Compound  Case  Theory  Remark  avg. bond length (stretching bonds) [Å]  Bond-parallel Cartesian force constant k_∥ between the two bonded atoms [eV/Å²]  Proportion of the band due to the named motion [%]
α-cristobalite SiO2(101) with 4.9 single silanols per nm²  band of the Si-O stretch of O bonded to Hf and Si (mixed with the bend of OH bonded to Hf and Si; one mode per cell) at the reacting site after the step O-HfCl3* + Me2NNH2 → O-HfCl2(NHNMe2)* + HCl (earlier: HfCl4 binds at O-H and loses Cl as HCl), 1.6 nm² cell  r²SCAN+rVV10  the product may have lower forms  1.605  26.4  41